DFT (r2SCAN) predicts that TaOTe (Cmmm) (constrained to the TaOSe lattice) has an average distance from each atom to its closest neighbor of 2.224 Å and a mean distance d_avg of the 3 nearest atoms from the Te site of 2.563 Å.